crystal  system  method  remark  longitudinal sound velocity v_33^D [km/s]
La-doped wurtzite GaN with La on 33.3% of cation sites  (0001) film, ε_xx = ε_yy = -2%, single SQS cell (Ga32La16N48)  DFT-PBEsol  not checked against measurements  5.83
wurtzite GaN with Mg on 8.33% of the cation sites and Si on 8.33% of the cation sites  (0001) film at -2% biaxial strain, one quasi-random Ga40Mg4Si4N48 cell  r²SCAN+rVV10  not checked against measurements  8.57
B-doped wurtzite GaN with B on 25% of cation sites  fully relaxed, single Ga36B12N48 SQS  r²SCAN+rVV10  not checked against measurements  8.46
Y-doped wurtzite AlN with Y on 16.7% of cation sites  (0001) film, ε_xx = ε_yy = +1%, single SQS cell (Al40Y8N48)  DFT (r2SCAN)  not checked against measurements  9.18
In-doped wurtzite Ga0.75Sc0.25N with In on 4.17% of cation sites  fully relaxed, single Ga34Sc12In2N48 SQS  hybrid DFT (HSE06)  not checked against measurements  7.30
wz-Al0.67Sc0.33N alloyed with P at an anion fraction of 8.33%  fully relaxed, single Al32Sc16P4N44 SQS  DFT (LDA)  -  8.71
wurtzite AlN co-doped with Be (4.17% of cation sites) and Sn (4.17% of cation sites)  fully relaxed, single Al44Be2Sn2N48 SQS  DFT (r2SCAN)  -  10.70
wurtzite AlN co-doped with Ca (16.7% of cation sites) and Hf (16.7% of cation sites)  fully relaxed, single Al32Ca8Hf8N48 SQS  DFT (r2SCAN)  -  7.26
Dy-doped wurtzite GaN with Dy on 33.3% of cation sites  fully relaxed, single Ga32Dy16N48 SQS  hybrid DFT (HSE06)  not checked against measurements  5.85
In-doped wurtzite GaN with In on 16.7% of cation sites  (0001) film, ε_xx = ε_yy = +3%, single SQS cell (Ga40In8N48)  DFT (LDA)  not checked against measurements  7.23
In-doped wurtzite Al0.75Sc0.25N with In on 8.33% of cation sites  fully relaxed, single Al32Sc12In4N48 SQS  r²SCAN+rVV10  -  8.77
wurtzite AlN co-doped with Mg (16.7% of cation sites) and Ti (16.7% of cation sites)  fully relaxed, single Al32Mg8Ti8N48 SQS  DFT (r2SCAN)  -  9.40
Er-doped wurtzite AlN with Er on 16.7% of cation sites  fully relaxed, single Al40Er8N48 SQS  DFT (LDA)  -  8.13
Sn-doped wurtzite Zn0.67Mg0.33O with Sn on 2.08% of cation sites and charge-compensating vacancies on 2.08% of cation sites  fully relaxed, single Zn30Mg16SnO48 SQS  hybrid DFT (HSE06)  not checked against measurements; linear only in small strains  6.33
Gd-doped wurtzite AlN with Gd on 8.33% of cation sites  (0001) film, ε_xx = ε_yy = -2%, single SQS cell (Al44Gd4N48)  r²SCAN+rVV10  not checked against measurements  9.91
wurtzite Al0.75Sc0.25N with As on 4.17% of the anion sites  stress-free, one quasi-random Al36Sc12N46As2 cell  DFT (r2SCAN)  -  9.34
wurtzite Al0.67Sc0.33N co-doped with Zn (8.33% of cation sites) and Ti (8.33% of cation sites)  fully relaxed, single Al24Sc16Ti4Zn4N48 SQS  r²SCAN+rVV10  -  7.97
Ca-doped wurtzite ZnO with Ca on 25% of cation sites  (0001) film, ε_xx = ε_yy = -3%, single SQS cell (Zn36Ca12O48)  DFT-PBEsol  not checked against measurements  6.37
wurtzite Al0.75Sc0.25N with Zn on 8.33% of the cation sites and Zr on 8.33% of the cation sites  stress-free, one quasi-random Al28Sc12Zr4Zn4N48 cell  DFT (LDA)  -  7.98
wurtzite AlN with Y on 8.33% of the cation sites  (0001) film at -2% biaxial strain, one quasi-random Al44Y4N48 cell  r²SCAN+rVV10  not checked against measurements  10.46
wurtzite GaN co-doped with Mg (25% of cation sites) and Mo (8.33% of cation sites)  fully relaxed, single Ga32Mg12Mo4N48 SQS  r²SCAN+rVV10  not checked against measurements; the gap is narrow, which makes responses unsure  7.40
w-Al0.75Sc0.25N with Mg at 6.25% of the metal sites and charge-balancing vacancies at 2.08% of the N sites  fully relaxed, single Al33Sc12Mg3N47 SQS  r²SCAN+rVV10  -  9.09
wurtzite GaN co-doped with Zn (4.17% of cation sites) and Ta (2.08% of cation sites)  fully relaxed, single Ga45Zn2TaN48 SQS  DFT (r2SCAN)  not checked against measurements  7.88
wurtzite Al0.67Sc0.33N co-doped with Zn (4.17% of cation sites) and Ti (4.17% of cation sites)  fully relaxed, single Al28Sc16Ti2Zn2N48 SQS  DFT (r2SCAN)  -  8.46